{"formula": "cleavage of bromine from surface-bound SiHBr2, with SiHBr and Br both staying adsorbed, on Mo5Si3(110) terminated by silicon", "xc": "RPBE//rev-vdW-DF2", "remark": "not checked against measurements", "reaction energy relative to isolated adsorbed species, without coadsorbate interactions [eV]": -0.26}
{"formula": "CH3CH2I* → C2H5* + I* over Mo(110) carrying 1.1 PhMe/nm²", "case": "1.75 nm² cell", "xc": "optB88-vdW//rev-vdW-DF2", "remark": "not checked against measurements", "reaction energy relative to isolated adsorbed species, without coadsorbate interactions [eV]": -2.01}
{"formula": "ligand dissociation AlH2(N(CH3)3)* → AlH2* + N(CH3)3* on the Al/Ru-terminated (110) facet of RuAl", "xc": "rev-vdW-DF2", "remark": "this method puts whole depositions too far uphill", "reaction energy relative to isolated adsorbed species, without coadsorbate interactions [eV]": 0.49}
{"formula": "Mg-substituted bare GaN(10-10) (single Mg, nearest same-type top-layer site not bonded to the reaction site)", "case": "reaction NH3(g) → NH2* + H* (dissociative adsorption; NH2 goes to the Ga atom and H to the N atom) at two bonded surface atoms (bare Ga and bare N), 1.32 nm² cell", "xc": "RPBE//r2SCAN+rVV10", "remark": "not checked against measurements", "E(product) − E(separated reactants) [eV]": -1.84}
{"formula": "the reaction SiF2N(CH3)2* → SiFN(CH3)2* + F* on Ni/Si-terminated NiSi(010) (axes b < a < c)", "xc": "r2SCAN+rVV10//rev-vdW-DF2", "remark": "not checked against measurements", "reaction energy relative to isolated adsorbed species, without coadsorbate interactions [eV]": -0.55}
{"formula": "(0001) LaF3", "case": "ligand transfer F* + Al(CH3)3 → CH3* + AlF(CH3)2, which hands CH3 to a top La atom (originally bonded to 9 F; already with 1 CH3 in place of as many F), 1.33 nm² cell", "xc": "ωB97M-V//r2SCAN+rVV10", "remark": "not checked against measurements; the ligand ends on another atom", "ΔE_rxn (separated reactants → separated products) [eV]": 0.80, "E_des of the gaseous product [eV]": 0.98}
{"formula": "amorphous SiOCN containing 11 atomic percent hydrogen (modeled as Si40O40N18C10H14)", "case": "reaction Si-C + HCl → Si-Cl + H-C of one molecule with one Si-C bond, at one 2.02 Å bond picked as typical, with the attacked Si bonded to 2 O and 2 C, and the leaving C to 4 Si at angles of 100°, 110° and 122° to the bond", "xc": "PBE0-D3(BJ) on r2SCAN+rVV10 geometries", "remark": "the same calculation in r2SCAN+rVV10 missed its lab check on reaction energies; the glass is a bond-switching model; other bonds change too", "E(product) − E(empty glass) − E(free molecule) [eV]": -1.06}
{"formula": "H-covered Si0.5Ge0.5(100) surface (2×1, 1 H on each dimer atom)", "case": "etch step (*Ge)(*GeH)(*Si)SiH + Cl2(g) → (*Ge)(*GeH)SiHCl + *SiCl (Cl2 breaking the Si-Si back bond), at the Si that starts bonded to H at 1.49, Si at 2.36, Ge at 2.40 and Ge at 2.45 Å, whose 2.36 Å bond breaks, 1.22 nm² cell", "xc": "RPBE//r2SCAN+rVV10", "remark": "not checked against measurements; one random arrangement of the alloy", "energy change on forming the product from the separated reactants [eV]": -1.41}
{"formula": "surface reaction CH2C(O)CHC(CH2)O* + O* ⟶ CH2C(O)CHC(CH)O* + OH* on the Rh(100) slab", "xc": "r2SCAN+rVV10//rev-vdW-DF2", "remark": "not checked against measurements", "reaction energy relative to isolated adsorbed species, without coadsorbate interactions [eV]": 0.26}
{"formula": "the reaction Ti(NH2)Cp2* → TiCp2(NH)* + H* on N/Ti-terminated TiN(100)", "xc": "optB88-vdW//rev-vdW-DF2", "remark": "this method puts whole depositions too far uphill", "reaction energy relative to isolated adsorbed species, without coadsorbate interactions [eV]": 0.32}
{"formula": "reaction Ti(N(CH3)2)3(Cp)* → Ti(cyclo[CCHCHCHCH])(N(CH3)2)3* + H* on Si/Ti-terminated C54-TiSi2(131) (axes a < b < c)", "xc": "rev-vdW-DF2", "remark": "this method puts whole depositions too far uphill; an adsorbate's ring lies on the surface, and has nearly left its metal", "reaction energy relative to isolated adsorbed species, without coadsorbate interactions [eV]": -0.66}
{"formula": "CH3C(CH2)CH3* → CH3C(CH2)CH2* + H* on η2-CuAl(001) (Al/Cu-terminated, axis convention b < c < a)", "xc": "r2SCAN+rVV10//rev-vdW-DF2", "remark": "not checked against measurements", "reaction energy relative to isolated adsorbed species, without coadsorbate interactions [eV]": -0.13}
{"formula": "*CH3CCH → *CH2CCH + *H over Ir(100)", "xc": "r2SCAN+rVV10//rev-vdW-DF2", "remark": "not checked against measurements", "reaction energy relative to isolated adsorbed species, without coadsorbate interactions [eV]": -0.28}
{"formula": "CH3CH2I* → CH3CHI* + H* on Ru(0001) with 3.1 Me-amd per nm²", "case": "1.59 nm² cell, Me-amd: N,N'-dimethylacetamidinate", "xc": "optB88-vdW//rev-vdW-DF2", "remark": "not checked against measurements", "reaction energy relative to isolated adsorbed species, without coadsorbate interactions [eV]": 1.49}
{"formula": "step SiBr* + H* → HBr* + Si* on Si-terminated HfSi(210) with axes ordered b < c < a", "xc": "r2SCAN+rVV10//rev-vdW-DF2", "remark": "not checked against measurements", "reaction energy relative to isolated adsorbed species, without coadsorbate interactions [eV]": 0.99}
{"formula": "SiCl4* → SiCl3* + Cl* over Ni-terminated δ-Ni2Si(100) (axes b < a < c) in the presence of 15.3 Si per nm²", "case": "1.05 nm² cell", "xc": "r2SCAN+rVV10//rev-vdW-DF2", "remark": "not checked against measurements", "reaction energy relative to isolated adsorbed species, without coadsorbate interactions [eV]": -0.77}
{"formula": "clean Si(001)-2×1", "case": "reaction Ge2H6(g) → Ge2H5* + H* (dissociative adsorption) at facing atoms of two dimer rows (bare Si and bare Si), 2.36 nm² cell", "xc": "RPBE//r2SCAN+rVV10", "remark": "not checked against measurements; a state with two lone dangling bonds may have a lower, spin-polarized form", "E(product) − E(separated reactants) [eV]": -1.48}
{"formula": "SiH3CH3* → CH3* + SiH3* on tetragonal WSi2(112) (Si-terminated) with 14.5 Si/nm² preadsorbed", "case": "1.24 nm² cell", "xc": "rev-vdW-DF2", "remark": "not checked against measurements; the surface itself rearranges; the layer rearranges into a lower form than its reference; an adsorbed state may be short-lived; the search may have missed a lower arrangement of the layer", "reaction energy relative to isolated adsorbed species, without coadsorbate interactions [eV]": -1.42}
{"formula": "hydroxylated bixbyite In2O3(111) with 3.4×10¹⁴ cm⁻² bridging OH groups", "case": "reaction OH* + AcOH → OAc* + H2O (surface group's replacement), 1.78 nm² cell", "xc": "rev-vdW-DF2//r2SCAN+rVV10", "remark": "not checked against measurements", "reaction energy for the lowest-energy site found, between separated reactants and separated products [eV]": -0.75}
{"formula": "α-AlF3(01-12), five-coordinated site", "case": "ligand transfer F* + AlCl(CH3)2 → Cl* + AlF(CH3)2, which hands Cl to a top Al atom (originally bonded to 5 F), 1.92 nm² cell", "xc": "rev-vdW-DF2//r2SCAN+rVV10", "remark": "not checked against measurements; the ligand ends on another atom", "reaction energy from the most strongly bound state found to the separated products [eV]": 2.55}
{"formula": "amorphous Zr2Al2O7", "case": "reaction Al-O + H2 → Al-H + H-O of one molecule with one Al-O bond, mean over 3 typical bonds", "xc": "r2SCAN on r2SCAN+rVV10 geometries", "remark": "the same calculation in r2SCAN+rVV10 missed its lab check on reaction energies; a learned potential made the glass; the search is unsure in glasses with a metal; many such bonds gave no path; at some sites the attacked bond doesn't fully break", "E(product) − E(empty glass) − E(free molecule) [eV]": 1.45}
{"formula": "reaction ZrHCp2Cl* → ZrCp2Cl* + H* on Al-terminated D023-ZrAl3(110)", "xc": "RPBE//rev-vdW-DF2", "remark": "this method puts whole depositions too far uphill", "reaction energy relative to isolated adsorbed species, without coadsorbate interactions [eV]": 0.21}
{"formula": "the reaction AlHCl2* → AlHCl* + Cl* on Al-terminated Ni2Al3(10-11)", "xc": "r2SCAN+rVV10//rev-vdW-DF2", "remark": "this method puts whole depositions too far uphill", "reaction energy relative to isolated adsorbed species, without coadsorbate interactions [eV]": -0.12}
{"formula": "SiH2Cl2(ads) → SiH2Cl(ads) + Cl(ads) on iPr-dad-precovered (0.6 nm⁻²) Co/Si-terminated CoSi(100)", "case": "1.56 nm² cell, iPr-dad: 1,4-diisopropyl-1,4-diazabutadiene", "xc": "RPBE//rev-vdW-DF2", "remark": "not checked against measurements; an adsorbed state may be short-lived", "reaction energy relative to isolated adsorbed species, without coadsorbate interactions [eV]": 0.09}
{"formula": "*SiF3 → *SiF2 + *F over Pt(111)", "xc": "r2SCAN+rVV10//rev-vdW-DF2", "remark": "not checked against measurements", "reaction energy relative to isolated adsorbed species, without coadsorbate interactions [eV]": 1.50}
{"formula": "GeSe2 with an amorphous structure", "case": "reaction Se-Se + HBr → Se-Br + H-Se of one molecule with one Se-Se bond, at one 2.34 Å bond picked for a low transition state and for a low product, with the attacked Se bonded to 1 Se and 1 Ge, and the leaving Se to 1 Se and 1 Ge at an angle of 101° to the bond", "xc": "r2SCAN+rVV10", "remark": "this method missed its lab check on reaction energies; a learned potential made the glass; counted from a lower form of the glass", "E(product) − E(empty glass) − E(free molecule) [eV]": -0.13}
{"formula": "hydroxylated α-Al2O3(0001) with 15.3 bridging OH/nm²", "case": "reaction O-H* + AlBr3 → O-AlBr2* + HBr (first ligand exchange), 1.37 nm² cell", "xc": "rev-vdW-DF2//r2SCAN+rVV10", "remark": "not checked against measurements", "reaction energy for the lowest-energy site found, between separated reactants and separated products [eV]": -1.72}
{"formula": "SrTiO3 with an amorphous structure", "case": "reaction Sr-O + HF → Sr-F + H-O of one molecule with one Sr-O bond, at one 2.59 Å bond picked as typical, with the attacked Sr bonded to 7 O, and the leaving O to 1 Ti and 3 Sr at angles of 106°, 110° and 118° to the bond", "xc": "r2SCAN on r2SCAN+rVV10 geometries", "remark": "the same calculation in r2SCAN+rVV10 missed its lab check on reaction energies; a learned potential made the glass; other bonds change too; the search is unsure in glasses with a metal; the molecule falls apart with no barrier; the attacked bond doesn't fully break", "E(product) − E(empty glass) − E(free molecule) [eV]": -0.71}
{"formula": "amorphous Si30B8O72 (borosilicate glass, 4 B : 15 Si)", "case": "reaction B-O + H2 → B-H + H-O of one molecule with one B-O bond, at one 1.38 Å bond picked for a low product, with the attacked B bonded to 3 O, and the leaving O to 2 B at an angle of 130° to the bond", "xc": "r2SCAN+rVV10", "remark": "this method missed its lab check on reaction energies; the glass is a bond-switching model", "E(product) − E(empty glass) − E(free molecule) [eV]": 0.36}
{"formula": "low-cristobalite SiO2(101) with 4.9 single silanol groups per square nanometre", "case": "reaction O-SiH2(NEt2)* + O3 → O-SiH2(NEtCHMe-OOOH)* (oxidant's insertion; following O-H* + SiH2(NEt2)2 → O-SiH2(NEt2)* + HNEt2; the grafted Si is bonded to one O of the surface), 1.63 nm² cell", "xc": "HSE06-D3(BJ)//r2SCAN+rVV10", "remark": "not checked against measurements; other bonds change too", "E(product) − E(separated reactants) [eV]": -2.18}
{"formula": "surface reaction WO(C2H5)Cl3* + H* ⟶ WOCl3* + C2H6* on the W(110) slab", "xc": "rev-vdW-DF2", "remark": "this method puts whole depositions too far uphill", "reaction energy relative to isolated adsorbed species, without coadsorbate interactions [eV]": -0.20}
{"formula": "otherwise clean GaAs(111)A 2×2 surface", "case": "reaction C2H5* + H* → C2H6(g) (recombinative desorption) at two bonded surface atoms (Ga-C2H5 and As-H), 1.66 nm² cell", "xc": "r2SCAN+rVV10", "remark": "not checked against measurements", "energy change of reaction, final state = separated products [eV]": -0.39, "pre-desorption reaction energy (to adsorbed products) [eV]": -0.63, "product desorption energy [eV]": 0.24}